{"formula": "Cu2CdSnO4", "sg": "I4mm", "xc": "r2SCAN+D3(BJ)", "volume [Å³ per atom]": 12}
{"formula": "SnGeSiTe6", "sg": "Cc", "xc": "SevenNet-0 (machine-learned potential)", "remark": "doubtful: it relaxed to a cell whose proportions differ from the given one's by over 8%", "shear modulus (Hill average) [GPa]": 4.40, "Young's modulus (Hill average) [GPa]": 11.04, "Poisson's ratio (Hill average)": 0.255, "longitudinal speed of sound in a polycrystal [km/s]": 1.658, "transverse speed of sound in a polycrystal [km/s]": 0.951, "elastic Debye temperature [K]": 94.07}
{"formula": "Al2NP", "sg": "P3m1", "case": "+1% (0001) biaxial strain", "xc": "r2SCAN meta-GGA", "remark": "without LO-TO splitting", "highest zone-center phonon [cm⁻¹]": 664}
{"formula": "In2AlSb3", "sg": "P3m1", "xc": "DFT (PBEsol)", "elastic constant C44 [GPa]": 20.42, "Poisson's ratio (Hill average)": 0.285, "Vickers hardness (empirical estimate) [GPa]": 3.496, "longitudinal speed of sound in a polycrystal [km/s]": 3.832, "transverse speed of sound in a polycrystal [km/s]": 2.100, "elastic Debye temperature [K]": 217.8}
{"formula": "ordered TiSe0.25S1.75", "case": "freestanding sheet", "xc": "HSEsol", "electron affinity [eV]": 5.6}
{"formula": "Tl2SbBi", "sg": "P4/mmm", "case": "+2% uniaxial strain along [001], other dimensions held", "xc": "r2SCAN meta-GGA", "density of states within about 0.2 eV of the Fermi level [states/eV per atom]": 0.493, "mean Fermi velocity [10⁵ m/s]": 6.712}
{"formula": "Pb4C3Ge", "sg": "P-4m2", "case": "-3% (001) biaxial strain", "xc": "DFT (PBEsol)", "remark": "doubtful", "density of states within about 0.2 eV of the Fermi level [states/eV per atom]": 0.268, "energy relative to the unstrained cell [meV/atom]": 10.09}
{"formula": "PbZnSeTe", "sg": "R3m", "case": "at 2 GPa", "xc": "DFT (PBE)", "density of states within about 0.2 eV of the Fermi level [states/eV per atom]": 0.066}
{"formula": "ordered AlSe0.5S0.5", "case": "freestanding sheet", "xc": "DFT (PBE)", "ionization energy [eV]": 6.0}
{"formula": "Y2ScInN4", "sg": "P2/m", "case": "-1.5% biaxial strain in the (010) plane", "xc": "DFT (PBEsol)", "remark": "doubtful", "mean electronic relative permittivity": 10.33, "long-wavelength refractive index (mean over directions)": 3.214}
{"formula": "TiNbGe2", "sg": "Pmm2", "case": "using the TiVGe2 cell parameters", "xc": "DFT (PBE)", "mean distance to the nearest neighbour [Å]": 2.663, "mean distance from the Nb site to its 12 nearest neighbours [Å]": 2.811}
{"formula": "PbZnTe2", "sg": "P-6m2", "case": "at p = 1.5 GPa", "xc": "PET-MAD-S 1.6+D3(BJ) (machine-learned potential)", "volume [Å³ per atom]": 35}